{"formula": "monoclinic HfO2", "sg": "P2_1/c, no. 14", "case": "Ti-N pair (Ti_Hf–N_O), charge +3, on the O site with 3 Hf at 2.04 to 2.14 Å, atom: N with 2 O at 1.44 to 1.46 Å, 1 Ti at 1.99 Å and 2 Hf at 2.47 to 2.81 Å, part of the defect", "xc": "PBEsol ΔSCF on r2SCAN geometries", "remark": "such values missed their lab check", "N 1s binding energy minus that of nitrogen substituting for oxygen in charge state -1 [eV]": 6.40}
{"formula": "bare Si0.5Ge0.5(100) slab with surface dimers buckled in a p(2 × 2) pattern", "case": "N atom (bonded to 2 C and Hf, and to Si of the surface) of intact adsorbed HfCp(NMe2)3, surface coverage 0.82 nm⁻²", "xc": "PBEsol ΔSCF on r2SCAN+rVV10 geometries", "remark": "not checked against measurements; one random arrangement of the alloy; partly dissociated, with a bond stretched by over 18%; at best metastable, as a reacted form is lower", "N 1s binding-energy shift relative to gas-phase HfCp(NMe2)3 (N bonded to 2 C and Hf), averaged over 3 atoms of this kind [eV]": 1.03}